## SiO2(101) (α-cristobalite, single SiOH: 4.9 nm⁻²), C atom (in C7H13N2Zr; bonded to 3 H and N; one of 2 alike) of the adsorbed product of the step O-Zr(C5H5)(NMe2)2* + NH3 → O-Zr(C5H5)(NH2)(NMe2)* + HNMe2 (earlier: ZrCp(NMe2)3 binds at O-H and loses NMe2 as HNMe2), coverage 0.61 per nm²
PBEsol ΔSCF on r²SCAN+rVV10 geometries results
remark: not checked against measurements; the product may have lower forms
ΔE_B(C 1s) vs. gas-phase CpZr[N(CH3)2]3 (C bonded to 3 H and N): 0.45 eV

## hydroxylated monoclinic HfO2(-111), with 2.3 terminal OH and 2.3 bridging OH per nm², C atom (in C8H10O2Ru; bonded to O and Ru; one of 2 alike) of the adsorbed product of the step Ru(dmbd)(CO)3 → Ru(dmbd)(CO)2* + CO (dmbd = 2,3-dimethylbutadiene), coverage 0.76 per nm²
r²SCAN ΔSCF on r²SCAN+rVV10 geometries results
remark: not checked against measurements; the product may have lower forms
core-level C 1s binding-energy shift (relative to C bonded to O and Ru in gaseous Ru(dmbd)(CO)3): -1.13 eV
initial-state part of the C 1s shift (relative to C bonded to O and Ru in gaseous Ru(dmbd)(CO)3): -0.17 eV
final-state (screening) part of the C 1s shift (relative to C bonded to O and Ru in gaseous Ru(dmbd)(CO)3): -0.96 eV